Relaxed structures from a DFT study of Cu on Ag's site at the 1/2⟨110⟩ edge dislocation in Ag (Fm-3m)

They can include metastable forms and reference structures, such as a clean host or a free molecule. Learned potentials proposed many of the starting structures, and made any amorphous part.

The defect in the dipole's cell (Ag743Cu), relaxed in PBEsol with the first 500 atoms held:
744
Lattice="44.7243 0 0 0.0742 28.0606 2.4825 0 0 9.93" pbc="T T T"
Ag 2.851 1.278 0.74
Ag 17.828 1.309 0.727
Ag 5.831 1.37 0.713
Ag 8.823 1.406 0.7
Ag 11.834 1.407 0.698
Ag 14.84 1.382 0.706
Ag 26.768 0.944 0.816
Ag 29.738 0.881 0.825
Ag 32.713 0.858 0.827
Ag 35.686 0.871 0.828
Ag 38.652 0.923 0.821
Ag 41.619 1.02 0.801
Ag 23.794 1.052 0.793
Ag 44.594 1.149 0.772
Ag 20.813 1.187 0.76
Ag 2.205 8.219 0.763
Ag 18.615 8.267 0.823
Ag 4.942 8.344 0.886
Ag 15.89 8.344 0.969
Ag 7.666 8.354 1.034
Ag 10.408 8.318 1.119
Ag 13.159 8.323 1.093
Ag 7.291 3.689 1.427
Ag 10.323 3.689 1.405
Ag 13.361 3.683 1.412
Ag 16.388 3.652 1.448
Ag 22.384 3.413 1.539
Ag 1.283 3.509 1.516
Ag 19.396 3.549 1.497
Ag 4.277 3.631 1.471
Ag 36.99 10.206 1.524
Ag 39.812 10.262 1.542
Ag 28.304 3.215 1.581
Ag 31.247 3.175 1.585
Ag 34.188 3.17 1.587
Ag 37.128 3.201 1.586
Ag 25.353 3.294 1.567
Ag 40.073 3.27 1.574
Ag 43.03 3.377 1.551
Ag 42.62 10.367 1.566
Ag 0.684 10.513 1.605
Ag 39.712 17.345 1.584
Ag 3.462 10.659 1.667
Ag 6.243 10.733 1.748
Ag 17.342 10.686 1.708
Ag 42.49 17.479 1.653
Ag 0.55 17.631 1.697
Ag 3.353 17.748 1.724
Ag 6.171 17.817 1.743
Ag 14.646 17.824 1.748
Ag 9.02 10.729 1.817
Ag 11.79 10.718 1.832
Ag 14.562 10.723 1.789
Ag 8.997 17.844 1.758
Ag 11.822 17.844 1.761
Ag 8.808 5.973 2.09
Ag 11.844 5.965 2.076
Ag 14.892 5.957 2.115
Ag 17.975 5.896 2.209
Ag 5.738 5.956 2.161
Ag 41.464 5.625 2.344
Ag 23.972 5.651 2.331
Ag 44.409 5.737 2.311
Ag 21.005 5.773 2.288
Ag 2.676 5.865 2.253
Ag 29.819 5.511 2.363
Ag 32.726 5.492 2.366
Ag 35.631 5.503 2.367
Ag 38.542 5.545 2.361
Ag 26.904 5.562 2.354
Ag 38.371 12.588 2.378
Ag 41.173 12.672 2.41
Ag 43.964 12.809 2.443
Ag 7.437 27.154 2.445
Ag 10.408 27.176 2.444
Ag 13.383 27.163 2.445
Ag 2.026 12.96 2.481
Ag 4.818 13.067 2.527
Ag 40.976 19.775 2.482
Ag 40.269 26.726 2.541
Ag 43.249 26.849 2.509
Ag 1.503 26.981 2.479
Ag 19.326 27.015 2.471
Ag 4.472 27.089 2.455
Ag 16.354 27.112 2.452
Ag 7.614 13.105 2.576
Ag 10.404 13.104 2.605
Ag 13.193 13.098 2.594
Ag 15.985 13.076 2.55
Ag 43.745 19.926 2.555
Ag 1.839 20.052 2.575
Ag 4.688 20.14 2.578
Ag 7.549 20.188 2.581
Ag 10.413 20.203 2.584
Ag 13.275 20.193 2.583
Ag 34.289 26.625 2.573
Ag 37.287 26.649 2.564
Ag 1.36 1.215 3.238
Ag 4.34 1.331 3.207
Ag 19.32 1.252 3.226
Ag 7.325 1.394 3.187
Ag 10.328 1.41 3.181
Ag 13.339 1.399 3.183
Ag 16.335 1.353 3.197
Ag 34.17 7.833 3.171
Ag 37.033 7.854 3.174
Ag 39.893 7.911 3.177
Ag 42.737 8.008 3.181
Ag 0.821 8.142 3.21
Ag 39.749 14.986 3.238
Ag 28.253 0.907 3.305
Ag 31.225 0.865 3.309
Ag 34.2 0.86 3.31
Ag 37.169 0.891 3.308
Ag 25.282 0.993 3.289
Ag 40.134 0.966 3.295
Ag 22.304 1.118 3.26
Ag 43.105 1.082 3.269
Ag 19.987 8.192 3.252
Ag 3.578 8.291 3.299
Ag 42.539 15.107 3.282
Ag 0.601 15.26 3.319
Ag 17.251 8.322 3.375
Ag 6.304 8.363 3.445
Ag 3.395 15.386 3.351
Ag 6.198 15.457 3.383
Ag 9.004 15.478 3.409
Ag 11.808 15.476 3.415
Ag 14.612 15.46 3.395
Ag 0.195 22.325 3.434
Ag 3.134 22.431 3.405
Ag 6.052 22.502 3.391
Ag 8.961 22.537 3.387
Ag 11.866 22.54 3.388
Ag 14.774 22.515 3.392
Ag 14.527 8.338 3.522
Ag 41.941 22.197 3.485
Ag 9.034 8.334 3.572
Ag 11.785 8.315 3.603
Ag 38.895 22.092 3.571
Ag 5.781 3.67 3.93
Ag 8.806 3.692 3.894
Ag 11.843 3.686 3.887
Ag 14.876 3.675 3.91
Ag 23.871 3.349 4.037
Ag 41.549 3.32 4.047
Ag 44.516 3.442 4.017
Ag 20.892 3.481 4.002
Ag 2.778 3.575 3.977
Ag 17.894 3.609 3.955
Ag 38.402 10.228 4.015
Ag 41.218 10.309 4.035
Ag 26.83 3.249 4.058
Ag 29.776 3.19 4.066
Ag 32.718 3.168 4.068
Ag 35.658 3.181 4.069
Ag 38.599 3.23 4.064
Ag 44.016 10.436 4.065
Ag 2.073 10.59 4.115
Ag 41.101 17.405 4.104
Ag 4.852 10.708 4.189
Ag 15.952 10.715 4.233
Ag 43.88 17.557 4.16
Ag 1.949 17.695 4.195
Ag 4.76 17.789 4.216
Ag 7.584 17.835 4.234
Ag 10.41 17.846 4.244
Ag 13.234 17.837 4.239
Ag 43.327 24.556 4.23
Ag 1.575 24.684 4.197
Ag 4.529 24.784 4.176
Ag 7.472 24.844 4.168
Ag 16.298 24.805 4.175
Ag 10.412 24.866 4.168
Ag 13.353 24.854 4.169
Ag 7.633 10.738 4.27
Ag 10.406 10.721 4.314
Ag 13.175 10.72 4.3
Ag 37.328 24.352 4.319
Ag 40.337 24.427 4.273
Ag 16.433 5.937 4.64
Ag 7.278 5.972 4.6
Ag 10.327 5.968 4.559
Ag 13.363 5.963 4.571
Ag 19.499 5.839 4.736
Ag 4.199 5.92 4.693
Ag 28.363 5.532 4.842
Ag 31.273 5.498 4.847
Ag 34.178 5.494 4.849
Ag 37.086 5.52 4.848
Ag 25.441 5.602 4.827
Ag 40.001 5.581 4.837
Ag 22.495 5.708 4.795
Ag 42.932 5.678 4.812
Ag 1.173 5.801 4.769
Ag 39.773 12.623 4.877
Ag 42.57 12.736 4.909
Ag 0.633 12.886 4.944
Ag 39.609 19.711 4.902
Ag 2.988 27.04 4.948
Ag 5.954 27.127 4.931
Ag 14.869 27.143 4.93
Ag 17.839 27.069 4.942
Ag 8.922 27.17 4.926
Ag 11.896 27.174 4.927
Ag 3.421 13.022 4.986
Ag 6.216 13.094 5.035
Ag 42.354 19.851 5.01
Ag 38.779 26.68 5.037
Ag 41.759 26.784 5.008
Ag 44.739 26.916 4.976
Ag 20.815 26.952 4.968
Ag 9.01 13.107 5.078
Ag 11.798 13.101 5.087
Ag 14.588 13.092 5.058
Ag 0.425 19.994 5.052
Ag 3.261 20.101 5.06
Ag 6.118 20.168 5.062
Ag 8.981 20.199 5.065
Ag 11.844 20.201 5.067
Ag 14.705 20.178 5.064
Ag 35.791 26.632 5.053
Ag 44.594 1.149 5.736
Ag 20.813 1.187 5.725
Ag 2.851 1.278 5.705
Ag 17.828 1.309 5.692
Ag 5.831 1.37 5.678
Ag 8.823 1.406 5.665
Ag 11.834 1.407 5.663
Ag 14.84 1.382 5.671
Ag 35.602 7.84 5.655
Ag 38.464 7.878 5.658
Ag 41.318 7.954 5.66
Ag 44.147 8.07 5.673
Ag 2.206 8.219 5.728
Ag 41.145 15.039 5.744
Ag 26.768 0.944 5.781
Ag 29.738 0.881 5.79
Ag 32.713 0.858 5.792
Ag 35.686 0.87 5.793
Ag 38.651 0.923 5.786
Ag 41.619 1.02 5.766
Ag 23.794 1.052 5.758
Ag 18.615 8.267 5.788
Ag 43.932 15.184 5.784
Ag 1.997 15.329 5.818
Ag 4.796 15.429 5.849
Ag 4.942 8.344 5.851
Ag 15.89 8.344 5.934
Ag 7.601 15.472 5.88
Ag 10.407 15.479 5.898
Ag 13.21 15.471 5.89
Ag 43.437 22.262 5.939
Ag 1.668 22.382 5.9
Ag 4.594 22.471 5.879
Ag 7.507 22.523 5.871
Ag 10.414 22.542 5.87
Ag 13.32 22.531 5.872
Ag 16.231 22.489 5.879
Ag 7.666 8.354 5.999
Ag 40.428 22.137 6.005
Ag 10.408 8.318 6.084
Ag 13.159 8.323 6.058
Ag 4.277 3.631 6.436
Ag 7.291 3.689 6.392
Ag 10.324 3.689 6.37
Ag 13.361 3.683 6.378
Ag 16.388 3.652 6.413
Ag 28.304 3.215 6.546
Ag 25.353 3.294 6.532
Ag 40.073 3.27 6.54
Ag 22.384 3.413 6.504
Ag 43.03 3.377 6.516
Ag 1.283 3.509 6.481
Ag 19.396 3.549 6.462
Ag 36.99 10.206 6.489
Ag 39.812 10.262 6.507
Ag 42.62 10.367 6.531
Ag 39.712 17.345 6.549
Ag 31.247 3.175 6.55
Ag 34.188 3.17 6.552
Ag 37.128 3.201 6.55
Ag 0.684 10.512 6.57
Ag 3.462 10.659 6.632
Ag 42.49 17.479 6.618
Ag 8.942 24.859 6.65
Ag 6.243 10.733 6.713
Ag 17.343 10.687 6.673
Ag 0.55 17.631 6.662
Ag 3.353 17.748 6.689
Ag 6.171 17.817 6.708
Ag 8.997 17.844 6.723
Ag 11.822 17.844 6.725
Ag 14.646 17.824 6.713
Ag 41.834 24.489 6.733
Ag 0.092 24.622 6.695
Ag 3.054 24.738 6.667
Ag 6.001 24.819 6.653
Ag 14.825 24.834 6.654
Ag 17.773 24.765 6.664
Ag 11.883 24.864 6.651
Ag 9.02 10.73 6.781
Ag 11.79 10.718 6.797
Ag 14.563 10.723 6.754
Ag 38.835 24.379 6.779
Ag 11.843 5.965 7.041
Ag 5.738 5.956 7.126
Ag 8.807 5.973 7.055
Ag 14.893 5.957 7.08
Ag 2.676 5.865 7.218
Ag 17.974 5.896 7.174
Ag 29.819 5.511 7.328
Ag 32.726 5.492 7.331
Ag 35.631 5.503 7.332
Ag 38.542 5.546 7.326
Ag 26.904 5.562 7.319
Ag 41.464 5.625 7.309
Ag 23.972 5.651 7.296
Ag 44.409 5.737 7.276
Ag 21.005 5.773 7.252
Ag 38.371 12.589 7.343
Ag 41.173 12.673 7.375
Ag 43.964 12.809 7.408
Ag 2.026 12.96 7.446
Ag 40.976 19.775 7.447
Ag 1.503 26.981 7.444
Ag 19.326 27.015 7.436
Ag 4.472 27.089 7.42
Ag 16.354 27.112 7.416
Ag 7.437 27.154 7.41
Ag 10.408 27.176 7.409
Ag 13.383 27.163 7.411
Ag 4.818 13.067 7.492
Ag 7.614 13.105 7.541
Ag 15.985 13.076 7.515
Ag 43.745 19.926 7.52
Ag 1.839 20.052 7.54
Ag 4.688 20.14 7.543
Ag 7.549 20.188 7.546
Ag 10.413 20.203 7.549
Ag 13.275 20.193 7.548
Ag 34.289 26.625 7.538
Ag 37.287 26.649 7.529
Ag 40.269 26.726 7.506
Ag 43.249 26.849 7.474
Ag 10.404 13.104 7.57
Ag 13.192 13.098 7.559
Ag 10.327 1.41 8.146
Ag 13.339 1.398 8.148
Ag 34.17 7.833 8.136
Ag 37.033 7.854 8.139
Ag 39.893 7.911 8.141
Ag 42.737 8.008 8.146
Ag 22.304 1.118 8.225
Ag 43.105 1.082 8.234
Ag 1.36 1.215 8.203
Ag 4.34 1.331 8.172
Ag 19.32 1.252 8.191
Ag 7.325 1.394 8.152
Ag 16.335 1.353 8.162
Ag 0.821 8.142 8.175
Ag 19.987 8.192 8.217
Ag 39.749 14.986 8.203
Ag 42.539 15.107 8.247
Ag 28.253 0.907 8.27
Ag 31.225 0.865 8.274
Ag 34.2 0.86 8.275
Ag 37.169 0.891 8.273
Ag 25.282 0.993 8.254
Ag 40.134 0.966 8.26
Ag 3.578 8.291 8.264
Ag 17.251 8.322 8.34
Ag 0.601 15.26 8.284
Ag 3.395 15.386 8.316
Ag 6.198 15.457 8.348
Ag 6.304 8.363 8.41
Ag 9.004 15.478 8.374
Ag 11.808 15.476 8.38
Ag 14.612 15.46 8.36
Ag 41.941 22.198 8.45
Ag 0.196 22.325 8.399
Ag 3.134 22.43 8.37
Ag 6.052 22.502 8.356
Ag 8.961 22.537 8.352
Ag 11.866 22.54 8.353
Ag 14.774 22.515 8.357
Ag 9.034 8.333 8.537
Ag 14.527 8.338 8.487
Ag 38.895 22.092 8.536
Ag 11.785 8.315 8.568
Ag 2.778 3.575 8.942
Ag 17.894 3.609 8.92
Ag 5.782 3.67 8.895
Ag 8.805 3.692 8.86
Ag 11.843 3.686 8.852
Ag 14.877 3.675 8.874
Ag 26.83 3.249 9.023
Ag 29.776 3.19 9.031
Ag 32.718 3.168 9.033
Ag 35.658 3.181 9.034
Ag 38.599 3.23 9.029
Ag 23.871 3.349 9.002
Ag 41.55 3.319 9.012
Ag 44.516 3.442 8.982
Ag 20.893 3.481 8.967
Ag 38.402 10.228 8.98
Ag 41.218 10.309 9
Ag 44.016 10.436 9.03
Ag 2.073 10.59 9.08
Ag 41.101 17.405 9.068
Ag 43.88 17.557 9.124
Ag 4.529 24.783 9.141
Ag 7.472 24.844 9.133
Ag 16.298 24.805 9.14
Ag 10.413 24.866 9.133
Ag 13.353 24.854 9.134
Ag 4.852 10.708 9.154
Ag 7.633 10.737 9.235
Ag 15.952 10.715 9.198
Ag 1.949 17.695 9.159
Ag 4.761 17.789 9.18
Ag 7.584 17.835 9.198
Ag 10.41 17.847 9.208
Ag 13.234 17.837 9.203
Ag 40.337 24.427 9.238
Ag 43.327 24.556 9.195
Ag 1.575 24.684 9.162
Ag 10.405 10.721 9.279
Ag 13.175 10.721 9.265
Ag 37.328 24.352 9.284
Ag 10.328 5.968 9.524
Ag 13.363 5.963 9.535
Ag 16.434 5.937 9.606
Ag 7.278 5.973 9.566
Ag 1.173 5.801 9.734
Ag 19.5 5.839 9.701
Ag 4.199 5.92 9.658
Ag 28.363 5.532 9.807
Ag 31.273 5.498 9.812
Ag 34.178 5.494 9.814
Ag 37.086 5.52 9.813
Ag 25.441 5.602 9.792
Ag 40.001 5.581 9.802
Ag 22.495 5.708 9.76
Ag 42.932 5.678 9.777
Ag 39.773 12.623 9.842
Ag 42.57 12.736 9.874
Ag 0.633 12.886 9.909
Ag 39.609 19.711 9.866
Ag 44.739 26.916 9.94
Ag 2.988 27.04 9.912
Ag 20.815 26.952 9.932
Ag 5.954 27.127 9.895
Ag 14.869 27.143 9.894
Ag 17.839 27.069 9.906
Ag 8.921 27.17 9.89
Ag 11.896 27.174 9.892
Ag 3.421 13.022 9.951
Ag 6.216 13.094 10
Ag 9.01 13.106 10.043
Ag 14.588 13.092 10.023
Ag 42.354 19.851 9.974
Ag 0.425 19.994 10.016
Ag 3.261 20.101 10.024
Ag 6.118 20.168 10.026
Ag 8.981 20.199 10.029
Ag 11.844 20.201 10.031
Ag 14.705 20.178 10.028
Ag 35.791 26.632 10.017
Ag 38.779 26.68 10.001
Ag 41.759 26.784 9.972
Ag 11.798 13.101 10.052
Ag 35.602 7.84 10.62
Ag 38.464 7.878 10.623
Ag 41.318 7.954 10.625
Ag 44.147 8.07 10.638
Ag 41.145 15.039 10.708
Ag 43.932 15.184 10.748
Ag 1.997 15.329 10.782
Ag 4.796 15.429 10.813
Ag 7.601 15.472 10.844
Ag 4.595 22.471 10.843
Ag 7.507 22.523 10.835
Ag 10.414 22.542 10.834
Ag 13.32 22.531 10.836
Ag 16.231 22.489 10.843
Ag 10.406 15.479 10.862
Ag 13.21 15.471 10.854
Ag 43.437 22.262 10.903
Ag 1.668 22.382 10.864
Ag 40.428 22.137 10.969
Ag 3.054 24.739 11.631
Ag 6.002 24.819 11.617
Ag 14.825 24.834 11.618
Ag 17.773 24.765 11.628
Ag 8.943 24.859 11.614
Ag 11.883 24.864 11.615
Ag 38.835 24.379 11.743
Ag 41.834 24.489 11.697
Ag 0.092 24.622 11.659
Ag 21.371 8.113 0.733
Ag 28.517 10.227 1.525
Ag 31.339 10.194 1.511
Ag 34.164 10.188 1.511
Ag 25.703 10.294 1.55
Ag 22.903 10.407 1.585
Ag 20.121 10.563 1.636
Ag 25.849 17.368 1.565
Ag 23.071 17.512 1.653
Ag 20.28 17.663 1.697
Ag 17.47 17.768 1.726
Ag 32.77 19.718 2.147
Ag 30.022 19.699 2.205
Ag 35.518 19.69 2.204
Ag 29.958 12.57 2.35
Ag 32.76 12.557 2.337
Ag 35.565 12.559 2.349
Ag 38.246 19.674 2.344
Ag 27.155 12.622 2.376
Ag 24.356 12.706 2.421
Ag 27.302 19.695 2.357
Ag 21.568 12.854 2.46
Ag 18.78 12.996 2.501
Ag 24.58 19.797 2.489
Ag 25.291 26.751 2.535
Ag 22.308 26.882 2.5
Ag 21.809 19.958 2.552
Ag 18.988 20.078 2.572
Ag 16.137 20.154 2.578
Ag 31.274 26.628 2.572
Ag 28.274 26.662 2.562
Ag 31.307 7.837 3.17
Ag 25.596 7.935 3.178
Ag 28.447 7.869 3.172
Ag 22.768 8.043 3.196
Ag 31.372 14.935 3.152
Ag 34.159 14.929 3.151
Ag 36.952 14.933 3.188
Ag 25.79 15.016 3.235
Ag 28.58 14.956 3.177
Ag 23.002 15.147 3.292
Ag 20.214 15.298 3.328
Ag 17.417 15.407 3.362
Ag 20.631 22.356 3.428
Ag 17.693 22.453 3.402
Ag 23.611 22.227 3.475
Ag 26.653 22.112 3.57
Ag 29.729 22.067 3.657
Ag 32.776 22.067 3.679
Ag 35.818 22.06 3.653
Ag 29.991 17.311 3.938
Ag 32.764 17.316 3.917
Ag 35.538 17.3 3.948
Ag 29.927 10.205 4
Ag 32.751 10.189 3.993
Ag 35.577 10.194 3.999
Ag 24.301 10.342 4.05
Ag 27.108 10.253 4.018
Ag 27.223 17.331 4.026
Ag 38.319 17.309 4.024
Ag 21.512 10.484 4.091
Ag 24.456 17.436 4.115
Ag 18.733 10.635 4.152
Ag 21.674 17.594 4.163
Ag 18.875 17.723 4.196
Ag 16.059 17.801 4.22
Ag 22.227 24.589 4.221
Ag 19.253 24.714 4.191
Ag 31.257 24.346 4.346
Ag 34.298 24.343 4.347
Ag 28.227 24.363 4.32
Ag 25.218 24.455 4.268
Ag 31.396 19.715 4.644
Ag 34.148 19.71 4.644
Ag 28.555 12.588 4.844
Ag 31.357 12.563 4.824
Ag 34.161 12.556 4.823
Ag 36.968 12.569 4.845
Ag 28.663 19.68 4.762
Ag 36.884 19.672 4.751
Ag 25.755 12.654 4.882
Ag 22.964 12.78 4.925
Ag 25.945 19.734 4.921
Ag 20.177 12.932 4.963
Ag 17.384 13.046 5.008
Ag 23.199 19.886 5.01
Ag 20.402 20.025 5.048
Ag 26.782 26.701 5.034
Ag 23.798 26.816 5.001
Ag 17.563 20.122 5.058
Ag 29.772 26.64 5.052
Ag 32.782 26.624 5.056
Ag 29.972 14.943 5.647
Ag 32.762 14.934 5.63
Ag 35.553 14.928 5.649
Ag 32.738 7.833 5.653
Ag 27.019 7.898 5.658
Ag 29.876 7.851 5.654
Ag 24.178 7.985 5.668
Ag 21.372 8.115 5.699
Ag 27.186 14.972 5.69
Ag 38.35 14.951 5.695
Ag 24.401 15.079 5.753
Ag 21.612 15.227 5.793
Ag 18.819 15.361 5.827
Ag 16.016 15.44 5.862
Ag 22.112 22.297 5.931
Ag 19.158 22.41 5.896
Ag 25.116 22.169 5.999
Ag 28.189 22.068 6.108
Ag 37.353 22.066 6.101
Ag 31.258 22.068 6.157
Ag 34.293 22.063 6.156
Ag 31.374 17.317 6.408
Ag 34.148 17.31 6.409
Ag 28.516 10.229 6.492
Ag 31.337 10.198 6.478
Ag 34.163 10.19 6.477
Ag 25.704 10.296 6.517
Ag 28.6 17.309 6.488
Ag 36.927 17.296 6.466
Ag 22.906 10.412 6.552
Ag 20.123 10.564 6.601
Ag 25.857 17.37 6.592
Ag 23.072 17.518 6.625
Ag 20.28 17.665 6.665
Ag 17.47 17.769 6.692
Ag 23.718 24.523 6.727
Ag 20.736 24.656 6.687
Ag 29.738 24.346 6.819
Ag 32.778 24.345 6.833
Ag 35.815 24.341 6.819
Ag 26.721 24.396 6.777
Ag 32.771 19.719 7.112
Ag 30.027 19.703 7.17
Ag 35.519 19.691 7.169
Ag 27.155 12.627 7.349
Ag 29.952 12.582 7.317
Ag 32.757 12.56 7.303
Ag 35.564 12.559 7.314
Ag 27.304 19.656 7.339
Ag 38.246 19.675 7.31
Ag 24.363 12.721 7.389
Ag 21.571 12.857 7.425
Ag 18.781 12.998 7.466
Ag 24.576 19.814 7.452
Ag 21.807 19.961 7.519
Ag 18.986 20.079 7.538
Ag 16.136 20.154 7.544
Ag 31.274 26.628 7.537
Ag 28.275 26.663 7.527
Ag 25.291 26.752 7.501
Ag 22.306 26.884 7.467
Ag 31.307 7.839 8.135
Ag 25.596 7.937 8.143
Ag 28.447 7.871 8.137
Ag 31.361 14.941 8.117
Ag 34.154 14.931 8.117
Ag 22.769 8.045 8.16
Ag 36.95 14.933 8.152
Ag 28.564 14.988 8.161
Ag 25.807 15.053 8.216
Ag 23.01 15.151 8.256
Ag 20.218 15.3 8.293
Ag 17.418 15.408 8.326
Ag 23.603 22.232 8.444
Ag 20.629 22.358 8.394
Ag 17.692 22.454 8.368
Ag 26.649 22.095 8.531
Ag 29.729 22.061 8.625
Ag 32.774 22.066 8.645
Ag 35.817 22.06 8.619
Ag 29.948 17.312 8.913
Ag 32.749 17.316 8.882
Ag 35.532 17.3 8.912
Ag 29.926 10.21 8.965
Ag 32.751 10.189 8.957
Ag 35.578 10.194 8.964
Ag 24.302 10.348 9.014
Ag 27.108 10.258 8.985
Cu 27.227 17.33 8.991
Ag 38.318 17.309 8.989
Ag 21.511 10.483 9.055
Ag 18.733 10.635 9.117
Ag 24.503 17.43 9.068
Ag 21.691 17.593 9.126
Ag 18.881 17.723 9.161
Ag 16.061 17.801 9.185
Ag 25.221 24.448 9.233
Ag 22.224 24.59 9.189
Ag 19.252 24.715 9.157
Ag 31.256 24.345 9.311
Ag 34.297 24.342 9.312
Ag 28.225 24.36 9.281
Ag 31.389 19.712 9.61
Ag 34.143 19.708 9.609
Ag 28.652 19.652 9.719
Ag 36.882 19.672 9.716
Ag 28.554 12.598 9.811
Ag 31.359 12.562 9.787
Ag 34.162 12.555 9.787
Ag 36.968 12.568 9.81
Ag 25.756 12.666 9.848
Ag 22.961 12.776 9.888
Ag 20.175 12.93 9.927
Ag 25.958 19.692 9.864
Ag 17.383 13.046 9.972
Ag 23.211 19.881 9.975
Ag 20.408 20.023 10.013
Ag 17.566 20.121 10.024
Ag 29.771 26.639 10.016
Ag 32.781 26.623 10.02
Ag 26.783 26.699 9.999
Ag 23.8 26.814 9.966
Ag 32.739 7.832 10.617
Ag 27.019 7.898 10.622
Ag 29.876 7.85 10.618
Ag 24.178 7.984 10.631
Ag 29.979 14.937 10.614
Ag 32.765 14.932 10.593
Ag 35.555 14.927 10.613
Ag 27.185 15.008 10.64
Ag 38.351 14.95 10.66
Ag 24.391 15.07 10.716
Ag 21.608 15.224 10.757
Ag 16.015 15.44 10.826
Ag 18.817 15.36 10.792
Ag 22.114 22.292 10.897
Ag 19.159 22.409 10.861
Ag 25.128 22.145 10.959
Ag 28.199 22.07 11.06
Ag 31.258 22.067 11.123
Ag 34.293 22.062 11.12
Ag 37.353 22.066 11.065
Ag 28.591 17.319 11.387
Ag 31.374 17.315 11.367
Ag 34.148 17.309 11.371
Ag 36.927 17.296 11.429
Ag 26.721 24.393 11.74
Ag 23.724 24.514 11.688
Ag 20.737 24.654 11.652
Ag 29.738 24.348 11.783
Ag 32.778 24.345 11.797
Ag 35.815 24.341 11.783
